First-principles data

When Sn substituting for Zr (next to 2 C and 4 N) in Hf3Zr3CN3 [No. 1] (1 out of 9) is calculated with DFT-r2SCAN, the ΔE_sub is 5.79 eV.

We ran DFT-PBEsol on Hf2ZrTi3Sn3 [No. 38] and found that its formation energy is -0.45 eV atom⁻¹.

When ScRuCo2C [P4/mmm] is calculated with LDA (VWN), the net spin moment is 0.13 μB per atom.

When the (100) face of BaZnOS [No. 29] (6.2 Å thick layer) is calculated with DFT-HSE06, the calculated lowest direct band-gap energy E_dir is 3.302 eV.

We ran DD-RSH-CAM on HfTi2O6 [No. 8] and found that its calculated largest Eg near the Fermi energy is 5.096 eV and its calculated occupied-unoccupied gap is 5.096 eV.

We ran optB88-vdW on WMo11 [Immm] and found that its mean density of states in a window of roughly ±0.4 eV centred on EF is 0.675 states/eV per atom.

When Cu substituting for Ag (5-fold site) in Ag6SiSO8 [No. 141] (1 out of 12) is calculated with PBE0 (remark: doubtful), the calculated largest Eg near the Fermi energy is 1.904 eV.

When the (100) face of K2CaBr4 [No. 12] (6.1 Å thick layer) is calculated with DFT (LDA), the surface energy γ is 0.22 J/m^2.

We ran DFT-r2SCAN on BaIn2S2Se2 [No. 66] and found that its a is 6.710 Å, its lattice constant b is 11.28 Å and its lattice parameter c is 11.23 Å.

When a neutral Au monovacancy in Ca2PdAu [No. 123] (relative to the pure elements, supercell of 32 atoms) is calculated with DFT-PBEsol, the E_f is 1.26 eV.

When Cd substituting for Au in AuCu I (1 out of 16) is calculated with DFT-HSE06, the mean density of states in a window of roughly ±0.4 eV centred on EF is 0.240 states/eV per atom.

When NaAg2AsO4 [I-42m] is calculated with DFT-r2SCAN, the calculated electronic band gap is 0.99 eV.